DFT results

- Ge2Y (I4_1/amd, tetragonal): DFT-r2SCAN volume 21.6 Å³/atom
- Ba4I5Sb (Immm, orthorhombic), on the lattice of Ba4AsI5: DFT-r2SCAN electron effective mass 0.44 m_e
- LiO2Y (P6_3/mmc, hexagonal): DFT-PBEsol mean electronic relative permittivity 3.474, long-wavelength refractive index (mean over directions) 1.864, birefringence (extraordinary less ordinary index) -0.236
- Co6IrNi5 (Cmmm, orthorhombic), +3% uniaxial strain along [001]: PBEsol+DMFT largest lasting moment of a d shell in the paramagnet 1.143 μB, largest instantaneous moment of a d shell 1.723 μB, mass enhancement of the quasiparticles 2.741